LaUOF5 (P-6m2)
functional: r²SCAN
theoretical density: 7.84 g cm⁻³
cohesive energy per atom: 6.22 eV/atom

Ag4Cu4O7 (I-4m2)
functional: r²SCAN
cell volume per atom: 12.6 A^3/atom

K2SnTe5 (I4/mcm)
functional: HSE
calculated band gap Eg: 1.13 eV

UHf2B6 (P6/mmm)
functional: GGA-PBE
theoretical density: 11.74 g cm⁻³
energy above the convex hull of competing phases: -7 meV/atom
cohesive energy per atom: 7.16 eV/atom
total DOS at the Fermi energy: 0.39 per eV per atom

MgNiSn (F-43m)
functional: r²SCAN
calculated band gap Eg: 0.00 eV

molybdenum trifluoride (R-3c)
functional: r²SCAN+U
net spin moment: 0.00 μ_B/atom

Cu3S2 (F-43m), no spin
functional: r²SCAN
theoretical density: 5.34 g cm⁻³
cohesive energy per atom: 3.77 eV/atom
total DOS at the Fermi energy: 0.701 per eV per atom

ThRuSe3 (Pnma)
functional: r²SCAN+rVV10
elastic shear modulus: 46.5 GPa
E: 121 GPa

CaLaFeO4 (I4mm)
functional: r²SCAN+U
calculated smallest valence-to-conduction band separation at the same k-point: 2.68 eV

neodymium niobate (C2/c)
functional: GW (G0W0@r²SCAN)
remark: 4f levels left out
calculated band gap Eg: 5.84 eV

PbFeO2F (Imma)
functional: r²SCAN
theoretical density: 8.24 g cm⁻³
energy above the convex hull of competing phases: 109 meV/atom
cohesive energy per atom: 4.57 eV/atom

BaMg2N2 (P-3m1)
functional: diffusion Monte Carlo on cohesion (with LDA's fixed nodes)
cohesive energy E_coh from diffusion quantum Monte Carlo: 3.62 eV/atom